DFT results

We ran r2SCAN on Al4ZnBa2Ge3 (P-4m2) and found that its ħω_p (intraband, unscreened) is 4.50 eV, its minimum unscreened plasma energy over polarizations is 1.39 eV, its position of the lowest plasmon resonance is 12.55 eV, its solar absorptance of an opaque sample is 40 %, its visible light transmittance of a 10 nm film is 21 % and its width of the hyperbolic region is 0.26 eV.
We ran r2SCAN on Ga4Cu3Ca2Si (P-4m2) and found that its ħω_p (intraband, unscreened) is 5.49 eV, its minimum unscreened plasma energy over polarizations is 4.24 eV, its position of the lowest plasmon resonance is 13.72 eV, its localised surface plasmon Q factor (−ε1/ε2) for 633 nm light is 0.10, its solar absorptance of an opaque sample is 36 % and its visible light transmittance of a 10 nm film is 27 %.
When IrLaBa (P-3m1) is calculated with r²SCAN+rVV10, the ħω_p (intraband, unscreened) is 3.01 eV, the minimum unscreened plasma energy over polarizations is 2.69 eV, the position of the lowest plasmon resonance is 10.45 eV, the solar absorptance of an opaque sample is 55 %, the visible light transmittance of a 10 nm film is 56 % and the width of the hyperbolic region is 0.00 eV.
We ran r2SCAN on Fe4Mn2GeSi (P-4m2) and found that its ħω_p (intraband, unscreened) is 4.98 eV, its minimum unscreened plasma energy over polarizations is 4.70 eV, its position of the lowest plasmon resonance is 19.35 eV, its localised surface plasmon Q factor (−ε1/ε2) for 633 nm light is 0.01, its solar absorptance of an opaque sample is 42 % and its visible light transmittance of a 10 nm film is 25 %.
When Zn2Mg2Ca3 (C2/m) is calculated with r2SCAN, the ħω_p (intraband, unscreened) is 4.66 eV, the minimum unscreened plasma energy over polarizations is 4.30 eV, the position of the lowest plasmon resonance is 10.60 eV, the localised surface plasmon Q factor (−ε1/ε2) for 633 nm light is 2.0, the solar absorptance of an opaque sample is 22 % and the visible light transmittance of a 10 nm film is 46 %.
When SnAl4Y (F-43m) is calculated with r2SCAN, the ħω_p (intraband, unscreened) is 5.92 eV, the position of the lowest plasmon resonance is 14.57 eV, the localised surface plasmon Q factor (−ε1/ε2) for 633 nm light is 0.82, the solar absorptance of an opaque sample is 24 %, the visible light transmittance of a 10 nm film is 12 % and the ⟨ε2^inter⟩ (800–2500 nm) is 70.
We ran r2SCAN on Co2MnLa (R-3m) and found that its ħω_p (intraband, unscreened) is 2.91 eV, its minimum unscreened plasma energy over polarizations is 1.45 eV, its position of the lowest plasmon resonance is 9.02 eV, its localised surface plasmon Q factor (−ε1/ε2) for 633 nm light is 0.17, its solar absorptance of an opaque sample is 42 % and its visible light transmittance of a 10 nm film is 27 %.
We ran r2SCAN on SnCu2Sr (R-3m) and found that its ħω_p (intraband, unscreened) is 4.62 eV, its minimum unscreened plasma energy over polarizations is 2.93 eV, its position of the lowest plasmon resonance is 11.36 eV, its localised surface plasmon Q factor (−ε1/ε2) for 633 nm light is 0.65, its solar absorptance of an opaque sample is 43 % and its visible light transmittance of a 10 nm film is 40 %.
When ScNb5C5 (C2/m) is calculated with r2SCAN, the ħω_p (intraband, unscreened) is 3.20 eV, the minimum unscreened plasma energy over polarizations is 3.04 eV, the position of the lowest plasmon resonance is 22.25 eV, the solar absorptance of an opaque sample is 47 %, the visible light transmittance of a 10 nm film is 23 % and the width of the hyperbolic region is 0.00 eV.
We ran r2SCAN on Al3NiZr2 (P63/mmc) and found that its ħω_p (intraband, unscreened) is 3.31 eV, its minimum unscreened plasma energy over polarizations is 2.66 eV, its position of the lowest plasmon resonance is 17.20 eV, its solar absorptance of an opaque sample is 45 %, its visible light transmittance of a 10 nm film is 23 % and its width of the hyperbolic region is 0.00 eV.
We ran r2SCAN on Zn3Ag2La (Cmcm) and found that its ħω_p (intraband, unscreened) is 4.13 eV, its minimum unscreened plasma energy over polarizations is 3.99 eV, its position of the lowest plasmon resonance is 10.38 eV, its localised surface plasmon Q factor (−ε1/ε2) for 633 nm light is 0.43, its solar absorptance of an opaque sample is 34 % and its visible light transmittance of a 10 nm film is 26 %.
We ran r2SCAN on Ni4Y2Ge3Si (P-4m2) and found that its ħω_p (intraband, unscreened) is 4.81 eV, its minimum unscreened plasma energy over polarizations is 3.99 eV, its position of the lowest plasmon resonance is 16.79 eV, its localised surface plasmon Q factor (−ε1/ε2) for 633 nm light is 0.30, its solar absorptance of an opaque sample is 42 % and its visible light transmittance of a 10 nm film is 38 %.